Computed values

CaMn2O5 (space group Pmmn) by HSE06 => net spin moment 0.00 μ_B/atom